First-principles data

scalar-relativistic PBE0 predicts that the Cl + Bi system (two neutral atoms in free space) (pair energy minus the sum of the isolated-atom energies, lowest state found) (remark: not checked against measurements; lacks spin-orbit coupling, which matters here) has an interaction energy at a separation of 1.6 Å of 13.78 eV, an interaction energy at a separation of 1.8 Å of 3.663 eV, an interaction energy at a separation of 2 Å of -0.836 eV and an interaction energy at a separation of 2.2 Å of -2.609 eV.
r²SCAN+rVV10 predicts that Ti(OMe)4 adsorbed on fluorinated monoclinic HfO2(-111), with 18.3 F per nm² (undissociated, 0.76 molecules/nm²) (remark: not checked against measurements; counts from the monomer, though the vapour can be largely dimers; the surface is metastable, as it has a lower form; a bond of the surface opens) has an adsorption energy (negative if bound) of -2.44 eV.
PBE0-D3(BJ)//ωB97X-D3(BJ) predicts that the ionizing electron–W(OH)3 collision in the gas phase that yields the W(OH)2 cation, a neutral OH fragment and 2 free electrons (remark: not checked against measurements; a ground state's spin is unsure) has a reaction threshold energy from thermochemistry at 0 K of 11.23 eV.
HSE06 on r²SCAN+rVV10 geometries predicts that boron-doped wurtzite GaN (25% of cation sites) (fully relaxed, one Ga36B12N48 SQS, lowest unconstrained polarization switching pathway found for 48 f.u.) (remark: not checked against measurements) has a polarisation switching barrier of 79.0 meV per formula unit.
transition-state theory on r²SCAN+rVV10 predicts that the reaction Si-O + HF → Si-F + H-O of one molecule with one Si-O bond in organosilicate glass (SiCOH) with two methyl groups to three Si (modelled as Si27C18O45H54) (at one 1.63 Å bond picked for a low transition state, with the attacked Si bonded to 3 O and 1 C, and the leaving O to 2 Si at an angle of 134° to the bond) (remark: not checked against measurements; the glass is a bond-switching model; the highest of 2 saddles; no tunnelling or back reaction) has a base-10 logarithm of the ZPE-inclusive rate prefactor in s⁻¹ at 25 °C of 13.1, a base-10 logarithm of the unimolecular rate constant in s⁻¹ for reaction of the pre-reactive complex at 400 °C of 5.0, a log10 of the reaction rate per bond in s⁻¹ at 400 °C, in equilibrium with the gas at 1 bar of 1.1, a base-10 logarithm of the ZPE-inclusive rate prefactor in s⁻¹ at 400 °C of 12.5, a base-10 logarithm of the unimolecular rate constant in s⁻¹ for reaction of the pre-reactive complex at 900 °C of 8.0 and a log10 of the reaction rate per bond in s⁻¹ at 900 °C, in equilibrium with the gas at 1 bar of 3.0.
ωB97X-D3(BJ) gives gaseous RuMe(CO)⁺ (triplet, cation of: carbonyl(methyl)ruthenium) a ZPE of 1.184 eV, a min. harmonic vib. freq. of 44 1/cm and a highest normal-mode frequency (harmonic) of 3158 1/cm.
ωB97X-D3(BJ) predicts that gaseous RuF(CO)4⁺ (singlet, cation of: tetracarbonylfluororuthenium) has a maximum C-Ru-F angle of 163 degrees.
HSE06 on r²SCAN+rVV10 geometries predicts that boron-doped wurtzite GaN (12.5% of cation sites) (fully relaxed, one Ga42B6N48 SQS, lowest unconstrained polarization switching pathway found for 48 f.u.) (remark: not checked against measurements) has a polarisation switching barrier of 102.0 meV per formula unit.
B3LYP-D4/C-PCM gives the third transition state in the aqueous cleavage of the Si-O bond of Si(OH)3-OZr(OH)3 (a cluster model of a silicate of Zr) by OH⁻ (3 further explicit waters, etchant at 1 mol/L, associative path; at this point: Si-O breaks) a Si–O_LG distance (LG: leaving group) of 2.285 Å and an imaginary frequency (absolute value) of 181 1/cm.
harmonic transition-state theory on optB88-vdW//rev-vdW-DF2 gives CH3CH(C)NC(CH3)O(ads) → CH3C(O)N(ads) + CH3CHC(ads) on Co(0001) (remark: the same calculation in rev-vdW-DF2 missed its lab check on barriers) a log10 of the forward rate constant in s⁻¹ at 200 °C of 5.1, a log10 of the forward rate constant in s⁻¹ at 300 °C of 6.5, a log10 of the forward rate constant in s⁻¹ at 400 °C of 7.5 and a base-10 logarithm of the per-site reverse rate constant in s⁻¹ at 300 °C and unit coverages of 2.1.
rev-vdW-DF2//r²SCAN+rVV10 predicts that the reaction SiH2Cl2(g) → SiH2Cl* + Cl* (dissociative adsorption) at the two atoms of one dimer (bare Si and bare Si) on H-precovered Si(001)-(2×1), reaction site excepted, with one As atom in the subsurface directly under the site (slab model with a 2.36 nm² lateral cell) (remark: r2SCAN+rVV10 missed its lab check on barriers; a barrierless path may exist) has a surface reaction barrier from the adsorbed reactant, E_act of 0.31 eV, an apparent activation energy (TS relative to the separated reactants) of -0.07 eV, an E_a,rev of 1.40 eV and an overall activation energy, largest rise from any state to a later one of 0.31 eV.
LAK gives LaPd2Al3 (P6/mmm, hexagonal) (relaxed using the r2SCAN functional) a Sharvin conductance per unit area through the (0001) plane of 0.443 ×10¹⁵ S/m², a Sharvin conductance per unit area through the (10-10) plane of 0.644 ×10¹⁵ S/m², a Sharvin conductance per unit area through the (11-20) plane of 0.658 ×10¹⁵ S/m² and a Sharvin conductance per unit area through the (10-11) plane of 0.611 ×10¹⁵ S/m².
ωB97M-V/SMD//B3LYP-D4 predicts that the third transition state in the aqueous cleavage of the Sn-O bond of Sn(OH)3-OSi(OH)3 (a cluster model of a silicate of Sn) by HCl (3 further explicit waters, etchant at 1 mol/L, its parts already together, a path on which the metal first binds the new group; at this point: Sn-O breaks) has a Sn–O(leaving group) Wiberg bond index of 0.05, an IAO charge on the central Sn atom of 1.84 e and a leaving O atom charge (IAO) of -0.90 e.
r²SCAN+rVV10 predicts that TiO2 (anatase, 8 f.u. cell, 1 Hf in place of Ti) (coherently strained (001) film, biaxial ε_∥ = -2%, P-4 symmetry) (remark: not checked against measurements) has an energy cost of straining the stress-free cell of 26.1 meV per formula unit and a ⟨σ_∥⟩ (tension positive) of -5.8 GPa.
r²SCAN+rVV10 gives the reaction Ru(dmbd)(CO)3 → RuC9H10O3* (in which its C bonds to the surface's N; Ru(dmbd)(CO)3 = tricarbonyl(2,3-dimethylbutadiene)ruthenium) on TiN(100) (clean surface) (1.16 nm² of surface per supercell) (remark: not checked against measurements) a reaction energy before product desorption, relative to the separated reactants of -1.44 eV.
LAK on r²SCAN geometries gives an O vacancy holding one H (charge 0; as H on metal; the missing O was bonded to 2 In, 1 Ga and 1 Zn; nearest metals Zn at 2.0 Å, Ga at 2.2 Å, In at 2.6 Å, In at 2.9 Å and Ga at 3.2 Å) in InGaZnO4 in a low-density amorphous state at 4.75 g/cm³ (remark: not checked against measurements; a learned potential made the glass; this form is never the stable one in HSE06) a standard deviation of the complete electron paramagnetic resonance line shape from hyperfine coupling to indium, gallium and hydrogen nuclei of 727.8 mT, a standard deviation of the full EPR spectrum due to In, Ga and H hyperfine splittings excluding the largest-contributing nucleus of 31.8 mT and an unpaired-spin participation ratio relative to the cell size (about 170 atoms) of 0.023.
harmonic transition-state theory on RPBE//rev-vdW-DF2 gives the reaction Ni(CH3CH(CH2)NCHCHNCH(CH3)CH3)(iPr-dad)* → Ni(iPr-dad)* + CH3CH(CH2)NCHCHNCH(CH3)CH3* on Ni-terminated δ-Ni2Si(100) (axes b < a < c) (iPr-dad: 1,4-diisopropyl-1,4-diazabutadiene) (remark: the barrier may be too low, as DFT didn't follow the whole path) a log10 of the forward rate constant in s⁻¹ at 200 °C of 12.6, a log10 of the forward rate constant in s⁻¹ at 300 °C of 12.8, a log10 of the forward rate constant in s⁻¹ at 400 °C of 13.0 and a base-10 logarithm of the per-site reverse rate constant in s⁻¹ at 300 °C and unit coverages of 3.5.
LAK ΔSCF on r²SCAN geometries predicts that a Ga atom (neighbours O at 1.81, 1.83, 1.84 and 1.90 Å; nearest metal Zn at 3.05 Å) in amorphous multicomponent oxide with In, Ga and Zn cations in a mole ratio of 4:2:3 (quenched sample no. 1, free of defects) (remark: not checked against measurements; a learned potential made the glass) has a ΔBE(Ga 2p) relative to the Ga mean in the defect-free film of -0.34 eV.
HSE06 on r²SCAN+rVV10 geometries predicts that layered hexagonal Al0.75Sc0.25N doped with 8.33 cat% Ga, held flat (wz (0001) in-plane lattice, ε_∥ = +3%, 1 SQS, Al32Sc12Ga4N48) (remark: not checked against measurements) has a highest occupied level with respect to that of the wurtzite film, using the anions for alignment of 0.92 eV and a lowest unoccupied level with respect to that of the wurtzite film, using the anions for alignment of -0.27 eV.
harmonic transition-state theory on optB88-vdW//rev-vdW-DF2 gives NH2* + O* → NH* + OH* on Si-terminated Mo3Si(110) (remark: the same calculation in rev-vdW-DF2 missed its lab check on barriers; a lower minimum lies just before the saddle) a log₁₀(k_1/s⁻¹), forward step, per site with θ = 1 for each adsorbed reactant, T = 200 °C of 6.3, a log₁₀(k_1/s⁻¹), forward step, per site with θ = 1 for each adsorbed reactant, T = 300 °C of 7.5 and a log₁₀(k_1/s⁻¹), forward step, per site with θ = 1 for each adsorbed reactant, T = 400 °C of 8.4.
LAK ΔSCF on r²SCAN geometries predicts that a Zn atom (with a share of the trapped electrons; neighbours O at 1.93, 2.01 and 2.22 Å; nearest metal Ga at 2.37 Å; 4.56 Å from the defect) at an O vacancy holding one H (charge -1; as H on metal; the missing O was bonded to 3 In and 1 Ga; nearest metals In at 1.8 Å, In at 2.4 Å, Ga at 2.6 Å, In at 3.5 Å and In at 3.6 Å) in amorphous In-Ga-Zn oxide (In:Ga:Zn = 2:1:1) (remark: not checked against measurements; a learned potential made the glass; it may ionize in a larger cell; metals trap two of the electrons, and in HSE06 such forms are almost never as stable as charge +1; includes a lasting rearrangement of the glass; without the cell's charged background, about 0.2 eV higher per unit of positive charge) has a ΔBE(Zn 2p) relative to the Zn mean in the defect-free film of -0.28 eV.
r²SCAN predicts that Mg2Rh (I4/mmm, tetragonal) (remark: not checked against measurements) has a Mg-s fraction of the projected DOS at the Fermi energy of 23 %, a Mg-p fraction of the projected DOS at the Fermi energy of 27 %, a Mg d contribution to the projected density of states at the Fermi level of 1 %, a Rh-s fraction of the projected DOS at the Fermi energy of 8 %, a Rh-p fraction of the projected DOS at the Fermi energy of 12 % and a Rh d contribution to the projected density of states at the Fermi level of 30 %.
HSE gives an oxygen vacancy in a stack of (010)-oriented monoclinic HfO2 between two Pt(111) electrodes (in m-HfO2, 6.3 Å from the outermost atomic plane of the electrode at interface 2, coordinated by 3 Hf, 9.4×10¹³ cm⁻²) (remark: one site in one model; includes a wider rearrangement of the stack; a lone defect's would differ; includes a false magnetism of the electrode; far spins add noise; not checked against measurements) a formation energy at the metal gate Fermi level, chemical potential from O2 molecules of 4.80 eV, a reaction energy for O scavenging from this site by the electrode, interstitial incorporation in its interior (negative = exothermic) of 5.96 eV and an energy cost of taking O from this site to the nearer interface (negative = energy gain) of 2.40 eV.
scalar-relativistic MP2 gives the Be + Cr system (two neutral atoms in free space) (lowest-energy state found, zero impact parameter, as a function of c.m. collision energy) (remark: not checked against measurements) a classical turning point at 1 eV of 1.782 Å, a classical turning point at 3 eV of 1.577 Å, a classical turning point at 10 eV of 1.184 Å, a classical turning point at 30 eV of 0.898 Å, a classical turning point at 100 eV of 0.668 Å and a classical turning point at 300 eV of 0.4615 Å.
r²SCAN+rVV10 gives Cl-substituted α-quartz SiO2(0001) (2.8 O nm⁻² removed from the clean siloxane surface, 2 Cl added per O removed) (periodic surface cell, 1.44 nm² in area) (remark: a rebuilt layer, which a real surface needn't reach) a ΔE_vac vs. the unmodified surface (referenced to the potential deep in the slab) of 0.05 eV.
r²SCAN+rVV10 gives the reaction SiMe3(NHSiMe3) → hmds* + H* (by N-H scission; SiMe3(NHSiMe3) = hexamethyldisilazane) on clean Cu(111) (0.88 nm² of surface per supercell) (remark: crowded by its periodic images) a d_TS(N–H) of the bond cleaved in the reaction of 1.66 Å and a TS imaginary frequency (lower bound) of 1051 1/cm.
LC-ωPBE-D3(BJ)/SMD//B3LYP-D4 gives the reaction of HF with GeH(SiH3)(OH)–SiH3 (model compound for SiGe) that cleaves the Ge–Si linkage in aqueous solution (1 M etchant, 3 more waters treated explicitly, associative channel) (remark: this method missed its lab check; ωB97M-V's barriers for Ge and SiGe are far above those from measured etch rates) an effective activation Gibbs energy at 25 °C (maximum rise above the lowest preceding minimum, reactants included) of 167.8 kJ/mol and a lg(k/s⁻¹) per bond from Eyring theory at 25 °C and c(etchant) = 1 mol/L of -16.6.
r²SCAN+rVV10 predicts that Ag on Se's site in free-standing monolayer 2H-WSe2 (remark: a lower bound, as the guest's own compounds aren't counted; not checked against measurements) has a ΔE_f, neutral charge state, W-rich, Ag supplied by fcc Ag of 2.80 eV and a ΔE_f, neutral charge state, Se-rich, Ag supplied by fcc Ag of 3.61 eV.
r²SCAN on r²SCAN+rVV10 geometries predicts that a B atom (bonded to 3 F, and to O of the surface) of intact adsorbed BF3 on clean (0001)-oriented α-Al2O3 surface (0.73 nm⁻² coverage) (remark: partly dissociated, with a bond stretched by over 18%) has a Bader atomic charge q(B) in the electronic ground state of 2.44 e, a q_Bader(B) with the core hole (hole charge included) of 2.23 e and an extra electrons in the adsorbate's Bader volumes with the core hole relative to the ground state (overestimate of charge transfer) of 0.49.
RPBE//rev-vdW-DF2 predicts that H adatom on Mo(110) precovered with 9.1 H atoms per nm² (slab area 1.75 × 10⁻¹⁴ cm² per cell) (remark: the same calculation in rev-vdW-DF2 missed its lab check on clean surfaces; the clean surface's cell may differ in width) has an adsorption energy penalty vs. the clean surface (positive = weaker binding) of -0.03 eV.
r²SCAN gives interstitial C at the (10 -9 -1 7)/(5 -11 6 7) asymmetric grain boundary (22°) of hcp Ru (number 53 of 101 candidate sites, most stable first, ranked by a machine-learned force field, solute areal density 0.84 nm⁻²) a minimum C-Ru internuclear distance of 1.96 Å, a Bader-analysis charge state of the carbon solute (negative = electrons gained) of -0.81 e and a carbon solute atomic volume from Voronoi tessellation of 9.3 Å^3.
LDA predicts that perovskite-type NaTaO3 (orthorhombic Pnma film, (001) epitaxy, isotropic in-plane strain -2%) (remark: not checked against measurements) has an energy cost of straining the stress-free cell of 47.8 meV per formula unit and a ⟨σ_∥⟩ (tension positive) of -6.6 GPa.